First-principles data

clean NiAl(110), surface Ni atom (bonded to 6 Al and 4 Ni, and to Cl of the adsorbate; 0.2 Å below the adsorbate-free surface's top heavy atom; one of 2 alike) beside reacted Si2Cl6 (split into Cl5Si2 (on Ni) and Cl (on Al and Ni)), θ = 1.08 nm⁻² by r2SCAN+rVV10 (remark: other products may be lower) => d_min(Ni–Al) 2.38 Å, longest Ni-Al bond distance 2.60 Å, smallest bonded Ni–Ni distance 2.78 Å, length of the longest nickel–nickel bond 2.87 Å, Ni–Cl bond length to the adsorbate 2.46 Å